{"compound": "CaY3Co8P8", "space_group": "P4/mmm", "method": "r2SCAN meta-GGA", "V/N [Å³/atom]": 13.8}
{"compound": "C12H17NOZn", "space_group": "P-1", "method": "r2SCAN+rVV10", "V/N [Å³/atom]": 8.7}
{"compound": "TaMnCoIr", "space_group": "Pmmm", "method": "r2SCAN meta-GGA", "V/N [Å³/atom]": 14.5}
{"compound": "TiGeSi", "space_group": "Cmcm", "method": "r2SCAN meta-GGA", "V/N [Å³/atom]": 15.1}
{"compound": "FrPdF3", "space_group": "Pm-3m", "method": "r2SCAN meta-GGA", "V/N [Å³/atom]": 17.2}
{"compound": "Mn4AlGeC2", "space_group": "P-6m2", "method": "r2SCAN meta-GGA", "V/N [Å³/atom]": 11.2}
{"compound": "Ta3TeI7", "space_group": "P3m1", "method": "r2SCAN+rVV10", "V/N [Å³/atom]": 32.0}
{"compound": "AgMg2GaTe4", "space_group": "I-42m", "method": "r2SCAN+rVV10", "V/N [Å³/atom]": 31.8}
{"compound": "MoPt", "space_group": "Amm2", "method": "r2SCAN meta-GGA", "V/N [Å³/atom]": 15.2}
{"compound": "RbAuGeS3", "space_group": "C2/m", "method": "r2SCAN+rVV10", "V/N [Å³/atom]": 27.4}
{"compound": "NaRa2IrO6", "space_group": "Fm-3m", "method": "r2SCAN meta-GGA", "V/N [Å³/atom]": 14.8}
{"compound": "WMo5", "space_group": "Cmmm", "method": "r2SCAN meta-GGA", "V/N [Å³/atom]": 15.7}
{"compound": "BaMgGaSn2", "space_group": "I-4m2", "method": "r2SCAN meta-GGA", "V/N [Å³/atom]": 28.6}
{"compound": "AuIn", "space_group": "P6_3/mmc", "method": "r2SCAN meta-GGA", "V/N [Å³/atom]": 22.3}
{"compound": "Pr2H2SeS", "space_group": "P-3m1", "method": "r2SCAN meta-GGA", "V/N [Å³/atom]": 18.3}
{"compound": "Nb2TeSe3", "space_group": "P3m1", "method": "r2SCAN+rVV10", "V/N [Å³/atom]": 23.6}